First-principles data

When randomly placed Si atoms on Al sites in Al (Fm-3m) (5.8 per 100 lattice sites) is calculated with PBEsol, the N(E_F) is 0.41 states/(eV atom).